Calculated properties

OsRe4WC4 (P-6m2) by the RPA on the bulk modulus (on r2SCAN's orbitals) -> bulk modulus by the RPA 408 GPa
SnCr3La (P2_1/m) by r²SCAN -> largest atomic moment 3.01 μB, magnetisation 0.00 T, size of the spin polarisation at Fermi level 0.00 %
Tl2TeO6 (Pbcn) by r2SCAN+rVV10 -> volume 13.0 Å³ per atom
Mg2RhH4 (Immm) by r²SCAN -> net magnetic moment 0.00 μB per atom
CoMnFeCrN4 (P4/nmm) by r²SCAN -> theoretical band gap 0.00 eV
Ga2CoO5 (Pnnm) by r2SCAN+U -> density 4.66 g/cm³, energy above competing phases 200 meV/atom
GaAlTa2O8 (I-4) by r²SCAN -> bulk modulus 254 GPa
MnNb8O7 (P4/mmm) by r²SCAN -> volume 12.8 Å³ per atom
BiCd4NaAs4 (P2/m), (201) surface plane by r2SCAN+rVV10 -> surface energy 0.51 J/m²
TcV2Ti7Na2O22 (R-3) by r2SCAN+U -> gain of the lowest order found, collinear or not, over the try's own 24.9 meV per magnetic atom, gain of a non-collinear order with the crystal held 11.8 meV per magnetic atom, angle between the nearest spins that lie on no one line 120 °, gain of a non-collinear order over the lowest collinear one 11.8 meV per magnetic atom, gain of a non-coplanar order over the lowest flat or collinear one 0.0 meV per magnetic atom, magnetisation with spins free to turn 0.00 T
antifluorite Na2O by HSE -> theoretical band gap 3.50 eV
BiTlSe2 (R-3m), (10-14) surface plane by r2SCAN+rVV10 -> surface energy 0.38 J/m²
PbPd8 (I4/mmm), double counting: fixed, bands: r2scan, kelvin: 600 by r2SCAN+DMFT at 600 K with a fixed double counting -> magnetic ions' share of the states at the poorer edge of the gap by DMFT, taken as 0 if there is no gap or a wide band sets it 0.00 %
PdGaAl (R-3m), (10-11) surface by r²SCAN -> surface energy 1.03 J/m²
Al2CoFe (P2/m) by r²SCAN -> shear modulus 96 GPa, Young's modulus 238 GPa
NaAgF4 (I4/mcm) by r2SCANh -> theoretical band gap 2.96 eV